First-principles data

In₆P₅As (Pm, monoclinic) / GFN1-xTB (tight binding) / bulk elastic modulus 65 GPa
HfTi₂N₃ (I4/mmm, tetragonal) / PET-MAD-S 1.6 (machine-learned potential) / bulk elastic modulus 239 GPa
AuNi₃ (Pm3̄m, cubic) / MACE-MPA-0 (machine-learned potential) / bulk elastic modulus 173 GPa
Ge₄SeSTe₂ (P2/m, monoclinic) / MACE-MPA-0 (machine-learned potential) / bulk elastic modulus 56 GPa
Mg2AsCl (R3m) / MACE-MPA-0 (machine-learned potential) (remark: doubtful: it relaxed to a cell whose proportions differ from the given one's by over 8%) / bulk elastic modulus 33 GPa
Cd₇S₅Se₂ (R3m, rhombohedral) / Stillinger-Weber (force field) / bulk elastic modulus 59 GPa
WHfS₄ (Cmmm, orthorhombic) / PET-OMAD-S (machine-learned potential) / bulk elastic modulus 112 GPa
CuGeSeTe (P4/mmm) / PET-OMat-S (machine-learned potential) / bulk elastic modulus 65 GPa